With HSE06, we obtain for F in an interstitial position (F_{i}) in alpha-quartz silica in P3_221 (charge 0, spin 1/2, about C1 symmetry, nucleus: O with 2 Si at 1.68 to 2.04 Å, with the most spin) a net p spin on the atom (in its PAW sphere) of 0.663 electrons. With r2SCAN-D4//PBE0-D3(BJ), we obtain for the gas-phase reaction GeCl4 + NH3 → GeCl3(NH2) + HCl (remark: not checked against measurements; the barrier from the reactants' complex may be much higher) an activation enthalpy at 298 K (one step, from separated reactants) of 57.7 kJ/mol. With PBEsol, we obtain for hexagonal Cu3Sn in P6_3/mmc (r²SCAN geometry) a product ρλ of resistivity and mean free path (constant mean free path, along a) of 9.94 ×10⁻¹⁶ Ω m², a product ρλ of resistivity and mean free path (constant mean free path, along c) of 9.80 ×10⁻¹⁶ Ω m² and a product ρλ of resistivity and mean free path (constant mean free path, from the conductivity's mean over directions) of 9.89 ×10⁻¹⁶ Ω m². Calculations on tricarbonyl(trimethylenemethane)ruthenium adsorbed on a full inhibitor layer of benzenethiol (bound by PhSH → C6H5S* + ½ H2; 5.4 per nm²), less one molecule per cell, on bare Cu(111) surface (simulation cell cross-section 1.48 nm²) with rev-vdW-DF2//r2SCAN+rVV10 (remark: not checked against measurements) yield a molecular adsorption energy (negative if bound) of -0.36 eV. Calculations on the elementary step CHCHCCH* → CHCHC* + CH* on θ-CuAl2(001) with Al termination with r2SCAN+rVV10//rev-vdW-DF2 (remark: not checked against measurements) yield a reaction energy (each species adsorbed separately) of -0.36 eV. With r2SCAN + T-matrix and Boltzmann transport, we obtain for interstitial Si in C in Fd-3m (charge -1, 1 unpaired electron, no free-carrier scattering) (remark: this method missed its lab check on dopants that give free carriers; leaves out scattering by the defect's spin or reorientation) a threshold defect concentration (lowering the lattice thermal conductivity at 300 K by 10%) of 1.2e+18 cm⁻³ and a threshold defect concentration (lowering the lattice thermal conductivity at 300 K by 50%) of 1.8e+19 cm⁻³. With transition-state theory on r2SCAN+rVV10, we obtain for MoCl5 adsorbed on a full inhibitor layer of pyrrole (bound by pyrrole → C4H4N* + ½ H2; 3.9 per nm²) on clean TiN(100) surface (10 Pa gas pressure, 1.78 nm² cell) (remark: not checked against measurements; with estimated vibrations) a log10 of the equilibrium fractional coverage by the intact molecule, ignoring reactions (400 °C) of 0.0. With PBE0-D3(BJ)//ωB97X-D3(BJ), we obtain for the gas-phase dissociation RuI2(CO)3 → RuI2(CO)2 + CO (remark: not checked against measurements) a bond dissociation energy at 0 K of 1.31 eV. With r2SCAN+rVV10, we obtain for a substrate-free Hf0.5Zr0.5O2 film with a thickness of 8 cation layers, cut parallel to the (110) plane of the polar Pca21 crystal (c-axis polarization, alternating hafnium and zirconium planes, H2O uptake of 3 per 37 Å² per side) (remark: not checked against measurements) a surface stress along the cell's 5.06 Å edge (positive if tensile) of -0.62 N/m, a surface stress perpendicular to the cell's 5.06 Å edge (positive if tensile) of -0.64 N/m and a magnitude of the shear surface stress along the cell's 5.06 Å edge of 0.00 N/m. With transition-state theory on r2SCAN+rVV10, we obtain for the reaction O-H* + MoO2Cl2 → O-MoO2Cl* + HCl (first ligand exchange) on hydroxylated anatase TiO2(001) (4.7 terminal OH nm⁻²) (periodic surface cell, 1.28 nm²) (remark: this method missed its lab check on barriers; the products lie above the transition state) a log10 of the rate of crossing the barrier in s⁻¹ (from the gas at 1 Torr, per free site, 100 °C) of 4.2, a log10 of the rate of crossing the barrier in s⁻¹ (from the gas at 1 Torr, per free site, 200 °C) of 3.2, a log10 of the rate of crossing the barrier in s⁻¹ (from the gas at 1 Torr, per free site, 300 °C) of 2.5 and a log10 of the rate of crossing the barrier in s⁻¹ (from the gas at 1 Torr, per free site, 400 °C) of 2.1. With RPBE//rev-vdW-DF2, we obtain for the decomposition of MoOCl4* to MoOCl3* + Cl* over silicon-terminated tetragonal MoSi2(112) with preadsorbed oxygen (12.1 atoms/nm²) (cell cross-section 1.24 nm^2) (remark: the layer has a lower arrangement that the search missed; the surface itself rearranges; may include a further rebuilding of the surface; it binds differently on the clean surface; the top lies below the separated reactants or products) an energy of the transition state less that on the clean surface, both relative to the gas of 0.90 eV. Calculations on H in an interstitial position adjacent to C at the O position (H_{i}–C_{O}) in polar orthorhombic hafnium oxide in Pca2_1 (charge -3, at a 4-fold site of O, C1 symmetry, local vibrational mode: the highest of 4) with HSE06 at r2SCAN's lattice yield a harmonic wavenumber of 1514 cm-1. Calculations on triclinic CsHg in P-1 (r²SCAN geometry, a < b < c setting) with PBEsol + Boltzmann transport with a constant mean free path (remark: not checked against measurements) yield a transverse orbital magnetoresistance Δρ/ρ (averaged over three axes, with field times mean free path at 100 T nm) of 2.8 %, a transverse orbital magnetoresistance Δρ/ρ (averaged over three axes, with field times mean free path at 1000 T nm) of 61 %, a longitudinal orbital magnetoresistance Δρ/ρ (averaged over three axes, with field times mean free path at 100 T nm) of 1.6 % and a longitudinal orbital magnetoresistance Δρ/ρ (averaged over three axes, with field times mean free path at 1000 T nm) of 28 %. Calculations on an O atom (bonded to 1 In, 2 Ga and 1 Zn at 1.89 to 2.28 Å) in a-In–Ga–Zn–O with cation ratio In:Ga:Zn = 1:3:2 (quenched sample no. 4, free of defects) with r2SCAN with semicore states (remark: such values missed their lab check; a learned potential made the glass) yield a quadrupole coupling C_Q of ¹⁷O of -3.01 MHz. Calculations on LaPd2Si2 in I4/mmm (averaged over orientations, single crystal with fully diffuse surfaces) with r2SCAN + a Boltzmann size-effect model (remark: not checked against measurements; its bulk resistivity comes from a calculation that missed its lab check) yield a thin-film resistivity at 295 K (5 nm thick) of 33.8 μΩ cm, a thin-film resistivity at 295 K (10 nm thick) of 27.0 μΩ cm, a thin-film resistivity at 295 K (20 nm thick) of 23.5 μΩ cm and a thin-film resistivity at 295 K (50 nm thick) of 21.4 μΩ cm. Calculations on Pd in an interstitial position (Pd_{i}) in beta-silicon nitride in P6_3/m (at the lowest point of the migration energy curve) with HSE06 (remark: not checked against measurements) yield a relaxation volume (charge 0) of 2.9 Å³. Calculations on an O atom (of a hydroxyl; neighbours In at 2.22 Å (which has 4 O), In at 2.28 Å (5 O), In at 2.47 Å (6 O); H at 0.980 Å; 0.98 Å from the defect) at an O vacancy holding two H (charge +2; as one H on metal and a hydroxyl; the missing O was bonded to 4 In; nearest metals In at 2.0 Å, In at 2.1 Å, In at 2.7 Å, In at 2.8 Å and In at 3.8 Å) in amorphous In2O3 (a-In2O3) with LAK on r2SCAN geometries (remark: such values missed their lab check; a learned potential made the glass) yield a quadrupole coupling C_Q of ¹⁷O of -5.49 MHz and a field-gradient asymmetry η of 0.68. With a mean-field microkinetic model on rev-vdW-DF2 (worse than guessing on published processes), we obtain for thermal ALD of Ir on Ir(111) from Ir(EtCp)(CO)2, then NH3 (doses: 10 Pa for 2 s then 100 Pa for 10 s, with 5 s purges) (remark: this model missed its lab check; the precursor already loosens a ligand as it lands; the model has no sink for the precursor's carbon, so any that stays limits growth; rests on which adsorbates are assumed to crowd each other; the precursor may go on decomposing, so the real window may end far lower; the film may be impure; near this end, growth that counts as self-limited may still rise with the dose; near this end, the cycles swing, perhaps falsely, and their mean is taken) a lowest temperature of the ALD window (scanned from 50 to 400 °C) of 400 °C. Calculations on H in an interstitial position adjacent to Sc at the Zr position (H_{i}–Sc_{Zr}) in m-zirconia (charge state 0, C1 symmetry) with RPBE at r2SCAN's lattice yield a bond length H-O (at the defect) of 0.988 Å and a distance H···O (to the nearest acceptor that the defect's H faces) of 1.847 Å. Calculations on an isolated pair of neutral Se and La atoms (lowest electronic state found, spin-unrestricted) with scalar-relativistic r2SCAN yield an expectation value of S² (0.7 Å apart) of 3.80, an expectation value of S² (0.8 Å apart) of 0.86, an expectation value of S² (0.9 Å apart) of 0.75, an expectation value of S² (1 Å apart) of 0.75, an expectation value of S² (1.1 Å apart) of 3.76 and an expectation value of S² (1.2 Å apart) of 3.76. With r2SCAN ΔSCF on HSE06 geometries, we obtain for an added W atom (bonded to 6 O at 1.74 to 2.60 Å; 6.7 Å into the amorphous InGaZnO4 from the interface) at W on Ga's site with added H (charge +4; 5.9 Å into the amorphous InGaZnO4 from the interface) in a stack of a-SiO2/a-InGaZnO4 stack (model 2) (remark: atoms' shifts narrowly missed their lab check; one small model of the interface; includes a wider rearrangement of the stack) a core-level W 4f7/2 binding energy (from the valence band maximum of amorphous InGaZnO4, calibrated to one measured line) of 33.50 eV. Calculations on the gas-phase reaction TaCl4(SH) → TaCl4 + SH with a collision-limit estimate on CCSD(T)//PBE0-D3(BJ) (remark: not checked against measurements) yield a log10 of an upper bound on the high-pressure rate constant in s⁻¹ (200 °C) of -12.4, a log10 of an upper bound on the high-pressure rate constant in s⁻¹ (300 °C) of -7.2 and a log10 of an upper bound on the high-pressure rate constant in s⁻¹ (400 °C) of -3.5. Calculations on amorphous TiN with one Ti atom replaced by Nb (mean value over the sites sampled) with RPBE on r2SCAN geometries (remark: not checked against measurements; a learned potential made the glass) yield a substitution energy (against bulk Nb and bulk Ti) of 0.99 eV. With scalar-relativistic LDA, we obtain for a single gas-phase pair of neutral Cu and Ru atoms (most stable electronic state found, E = 0 for the dissociated atoms) (remark: not checked against measurements) an interaction energy (0.7 Å apart) of 563.5 eV, an interaction energy (0.8 Å apart) of 324.2 eV, an interaction energy (0.9 Å apart) of 194.5 eV, an interaction energy (1 Å apart) of 118.7 eV, an interaction energy (1.1 Å apart) of 72.39 eV and an interaction energy (1.2 Å apart) of 43.75 eV. Calculations on an O atom (neighbours Ga at 1.86 Å (which has 4 O), Ga at 1.96 Å (4 O), In at 2.27 Å (5 O), In at 2.57 Å (6 O); 2.08 Å from the defect) at an O vacancy (charge 0; the missing O was bonded to 1 In, 2 Ga and 1 Zn; nearest metals In at 1.7 Å, Ga at 2.0 Å, Zn at 2.1 Å, Ga at 2.2 Å and In at 3.7 Å) in a-In–Ga–Zn–O with cation ratio In:Ga:Zn = 3:1:2 (broadening width 1 eV, energies corrected to reproduce the experimental peak in ZnO) with r2SCAN with a full core hole (remark: such values missed their lab check; a learned potential made the glass; it may ionize in a larger cell) yield an onset of the O K-edge absorption (where the cross-section reaches 0.25 Mb) of 532.07 eV, a centroid of the O K-edge absorption (over 528 to 548 eV) of 538.59 eV, a peak energy of the O K-edge absorption (1st of 3 peaks) of 533.6 eV, a peak energy of the O K-edge absorption (2nd of 3 peaks) of 537.3 eV and a peak energy of the O K-edge absorption (3rd of 3 peaks) of 541.1 eV. Calculations on a freestanding 0.67 nm thick membrane with (110) surface orientation, made of cubic rhodium in Fm-3m (5 atomic planes, ordered array of 9.8 F adatoms per nm² on the upper surface) with r²SCAN (remark: magnetic here, unlike the bulk, perhaps spuriously) yield a relaxed interlayer spacing (layers 1 and 2 from the top) of 1.313 Å, a relaxed interlayer spacing (layers 2 and 3 from the top) of 1.283 Å and a relaxed interlayer spacing (layers 3 and 4 from the top) of 1.475 Å. With a collision-limit estimate on CCSD(T)//PBE0-D3(BJ) with Lindemann falloff, we obtain for the gas-phase reaction Al(CH3CH(CH2)CH3)F2 → Al(CH3CHCH2)F2 + CH3 (remark: not checked against measurements) a log10 of an upper bound on the rate constant in s⁻¹ (300 °C, in 100 Pa of N2) of -11.5. With CCSD(T)//PBE0-D3(BJ), we obtain for the gas-phase reaction Si(vinyl)Cl3 → SiHCl3 + C2H2 (remark: not checked against measurements) a reaction enthalpy at 298 K of 184.4 kJ/mol. Calculations on Sn on Nb's site in ferroelectric LiNbO3 in R3c with r²SCAN yield a Bader charge of the Sn atom (defect charge +3) of 2.58 e and a Bader charge of the Sn atom (defect charge -1) of 2.61 e. With scalar-relativistic PBE0, we obtain for a single gas-phase pair of neutral Sn and Xe atoms (most stable electronic state found, E = 0 for the dissociated atoms) (remark: not checked against measurements) an interaction energy (2.4 Å apart) of 1.821 eV, an interaction energy (2.6 Å apart) of 0.741 eV, an interaction energy (2.8 Å apart) of 0.227 eV, an interaction energy (3 Å apart) of 0.002 eV and an interaction energy (3.25 Å apart) of -0.089 eV. With PBEsol ΔSCF on r2SCAN+rVV10 geometries, we obtain for a C atom (bonded to O and Co; C-O 1.14 Å, C-Co 1.76 Å; one of 5 alike) of intact adsorbed dicobalt hexacarbonyl tert-butylacetylene on InGaZnO4 (amorphous, bare surface) (adsorption density 0.86 nm⁻²) (remark: not checked against measurements; one small patch, and a learned potential made the glass; less sure, as electrons probably drifted into a level that the hole pulls down) a core-level C 1s binding-energy shift (relative to C bonded to O and Co in gaseous CCTBA) of -0.23 eV. Calculations on the reaction Ru(PhEt)(chd)* + O* → Ru(cyclo[C(CHCH3)CHCHCHCHCH])(chd)* + OH* on Ru(0001) precovered with 7.5 O per nm² (1.59 nm² cell, PhEt: ethylbenzene, chd: 1,3-cyclohexadiene) with harmonic transition-state theory on rev-vdW-DF2 (remark: this method missed its lab check on clean surfaces' barriers; may be too fast, as any rise to the separated fragments isn't counted) yield a log10 of the forward rate constant in s⁻¹ (200 °C, per site at unit coverages) of -1.9, a log10 of the forward rate constant in s⁻¹ (300 °C, per site at unit coverages) of 0.9 and a log10 of the forward rate constant in s⁻¹ (400 °C, per site at unit coverages) of 2.8.